Calculated properties

## La-Au-Ag compound LaAu2Ag2 (I4/mmm)
SOGGA results
average volume per atom: 21.0 A^3/atom